Computed values

Ta5N6 (P63/mcm) | RPBE | adsorption energy of H by RPBE -0.885 eV
(01-12)-oriented BPt surface (R-3m) | RPBE | adsorption energy of H by RPBE -0.45 eV
(110)-oriented BiInK2 surface (Pbcm) | RPBE (remark: relaxed again to a c axis 9% longer than its try's) | adsorption energy of H by RPBE 0.07 eV | adsorption energy of OH by RPBE -0.74 eV | adsorption energy of H less that of OH by RPBE 0.81 eV
TlZrTe2 (P-3m1), (0001) surface | RPBE | adsorption energy of H by RPBE 0.61 eV | adsorption energy of OH by RPBE -0.04 eV | adsorption energy of H less that of OH by RPBE 0.64 eV
(001)-oriented stannite-type CdCu2SnTe4 surface | RPBE (remark: relaxed again to a volume 9% larger than its try's) | adsorption energy of H by RPBE 1.02 eV
(111)-oriented Bi3Sr surface (Pm-3m) | RPBE | adsorption energy of H by RPBE 0.59 eV | adsorption energy of OH by RPBE -0.06 eV | adsorption energy of H less that of OH by RPBE 0.65 eV
La3Pd3Zn8 (Immm), (001) surface | RPBE | adsorption energy of H by RPBE -0.35 eV
(001)-oriented GdGeMn surface (P4/nmm) | RPBE | adsorption energy of H by RPBE -0.37 eV | adsorption energy of N by RPBE -0.46 eV | adsorption energy of H less that of N by RPBE 0.10 eV
YMg4Cu (Cmmm), (001) surface, slab: large | RPBE | adsorption energy of H by RPBE -0.54 eV
(0001)-oriented AuCs2Zn2 surface (P3m1) | RPBE | adsorption energy of H by RPBE -0.084 eV | adsorption energy of CO by RPBE -0.26 eV | adsorption energy of H less that of CO by RPBE 0.18 eV
(101)-oriented B2PuRe surface (Pnma) | RPBE | adsorption energy of H by RPBE -0.98 eV
(01-15)-oriented HfN2Ti2 surface (R-3m), slab: large | RPBE | adsorption energy of H by RPBE -1.14 eV | adsorption energy of OH by RPBE -2.056 eV | adsorption energy of H less that of OH by RPBE 0.92 eV
Ge4Y3 (Cmcm) | RPBE | adsorption energy of H by RPBE -0.05 eV
(130)-oriented B3Mo2NiW surface (Cmcm) | RPBE | adsorption energy of H by RPBE -0.84 eV | adsorption energy of N by RPBE -1.65 eV | adsorption energy of H less that of N by RPBE 0.808 eV
(110)-oriented FeGa4 surface (Im-3m) | RPBE | adsorption energy of H by RPBE -0.27 eV | adsorption energy of OH by RPBE -0.69 eV | adsorption energy of H less that of OH by RPBE 0.42 eV
Rh7Sn3 (C2/m) | RPBE | adsorption energy of H by RPBE -0.46 eV | adsorption energy of OH by RPBE 0.55 eV
(102)-oriented As2CuY surface (P4/nmm) | RPBE | adsorption energy of H by RPBE -0.12 eV | adsorption energy of CH3 by RPBE 0.65 eV | adsorption energy of H less that of CH3 by RPBE -0.78 eV
(110)-oriented Ac2CdHg surface (Fm-3m) | RPBE | adsorption energy of H by RPBE -0.329 eV | adsorption energy of CO by RPBE -0.77 eV | adsorption energy of H less that of CO by RPBE 0.44 eV
(121)-oriented PdPt4 surface (I4/m), slab: large | RPBE | adsorption energy of H by RPBE -0.43 eV | adsorption energy of S by RPBE -1.594 eV | adsorption energy of H less that of S by RPBE 1.16 eV
ε-Cu3Sn (Pmmn), (001) surface | RPBE | adsorption energy of H by RPBE -0.102 eV | adsorption energy of CO by RPBE -0.36 eV | adsorption energy of H less that of CO by RPBE 0.25 eV
(115)-oriented AlPt15Sn4 surface (P4/mmm) | RPBE | adsorption energy of H by RPBE -0.54 eV | adsorption energy of OH by RPBE 0.06 eV | adsorption energy of H less that of OH by RPBE -0.60 eV
(001)-oriented Cu3MnTi8 surface (P4/mmm) | RPBE | adsorption energy of H by RPBE -0.70 eV
(001)-oriented BPd6 surface (C2/c) | RPBE | adsorption energy of H by RPBE -0.33 eV
(0001)-oriented MnZn15 surface (P-6m2) | RPBE (remark: relaxed again to a volume 9% larger than its try's) | adsorption energy of H by RPBE 0.36 eV | adsorption energy of OH by RPBE 0.03 eV | adsorption energy of H less that of OH by RPBE 0.33 eV
(0001)-oriented Bi2S2Se surface (R-3m) | RPBE | adsorption energy of H by RPBE 0.96 eV
VCo2B4 (Immm), (112) surface | RPBE | adsorption energy of H by RPBE -0.36 eV | adsorption energy of OH by RPBE -0.42 eV | adsorption energy of H less that of OH by RPBE 0.06 eV
MoNb3 (P4/mmm), slab: large | RPBE | adsorption energy of H by RPBE -0.79 eV | adsorption energy of S by RPBE -2.97 eV | adsorption energy of H less that of S by RPBE 2.19 eV
(110)-oriented BeP2Sn surface (I-42d) | RPBE | adsorption energy of H by RPBE -0.55 eV
(20-1)-oriented AuBPd4 surface (C2/c) | RPBE | adsorption energy of H by RPBE -0.30 eV
(10-1)-oriented C2NbTa2 surface (C2/c) | RPBE | adsorption energy of H by RPBE -0.93 eV
AlB2-type B2Mg | RPBE (remark: −1.16 eV and −0.45 eV on other faces) | adsorption energy of H by RPBE -0.85 eV
Cu4Si2Y (Cmmm) | RPBE | adsorption energy of H by RPBE -0.22 eV